| compound | symmetry | theory | solar absorptance α_s (opaque) [%] | daylight transmission at 10 nm thickness [%] | hyperbolic window width [eV] | average imaginary part of the interband relative permittivity (800–2500 nm) |
|---|---|---|---|---|---|---|
| Sb4S3 | R-3m | r2SCAN+rVV10 | 51 | 15 | 0.00 | 10 |
| trigonal Cs3Pb2Br9 | No. 164 | r2SCAN+rVV10 | 83 | 89 | 0.00 | 3.8 |
| rhombohedral Y2CO | No. 166 | r2SCAN | 70 | 52 | 0.00 | 7.8 |
| orthorhombic LaBe3P3 | No. 62 | r2SCAN | 64 | 44 | 0.00 | 2.4 |